Computed values

| crystal | case | functional | remark | result |
|---|---|---|---|---|
| ordinary bond between two Si atoms close to where nitrided SiO2 meets the (001) face of silicon | 1.2 Å into the Si from interface 1, total charge 0, reaction: Si-Si + H2 → Si-H + H-Si | HSE06 + transition-state theory with a kT/h prefactor | one path at one site in one model; not checked against measurements | log10(kf/s⁻¹) with zero-point energy correction at 125 °C -15.1; log10(kf/s⁻¹) with zero-point energy correction at 400 °C -3.4; base-10 logarithm of the reverse rate constant (s⁻¹) including zero-point energy at 125 °C -1.7; base-10 logarithm of the reverse rate constant (s⁻¹) including zero-point energy at 400 °C 4.5 |
| an O vacancy near the interface of amorphous SiO2 on amorphous InGaZnO4 (model 2) | 5.4 Å into the amorphous SiO2 from interface 1, total charge 0, reaction: Si-Si + H2 → Si-H + H-Si | r2SCAN+rVV10 + transition-state theory with a kT/h prefactor | one path at one site in one model; may include a change elsewhere in the stack; not checked against measurements | log10(kf/s⁻¹) with zero-point energy correction at 125 °C -14.2; log10(kf/s⁻¹) with zero-point energy correction at 400 °C -2.9; base-10 logarithm of the reverse rate constant (s⁻¹) including zero-point energy at 125 °C -18.0; base-10 logarithm of the reverse rate constant (s⁻¹) including zero-point energy at 400 °C -5.1 |
| a Si dangling bond (backed by two C and one N) near the interface of nitrided SiO2 on 4H-SiC(11-20) | 0.6 Å into the 4H-SiC from interface 2, total charge 0, reaction: Si-H → bare Si + H on a nearby anion | HSE06 + transition-state theory with a kT/h prefactor | one path at one site in one model; this method missed its lab check | log10(kf/s⁻¹) with zero-point energy correction at 125 °C -27.5; log10(kf/s⁻¹) with zero-point energy correction at 400 °C -10.7; base-10 logarithm of the reverse rate constant (s⁻¹) including zero-point energy at 125 °C -4.0; base-10 logarithm of the reverse rate constant (s⁻¹) including zero-point energy at 400 °C 3.1 |
| SiO2 on Si0.75Ge0.25(001) coherently strained to Si | Si dangling bond (backed by two Si and one Ge, a centre of the Pb family) near the interface, 0.9 Å into the Si0.75Ge0.25 from interface 1, total charge 0, reaction: Si-H → bare Si + H on a nearby anion | RPBE + transition-state theory with a kT/h prefactor | one path at one site in one model; the same calculation in HSE06 missed its lab check | log10(kf/s⁻¹) with zero-point energy correction at 125 °C -8.6; log10(kf/s⁻¹) with zero-point energy correction at 400 °C 0.4 |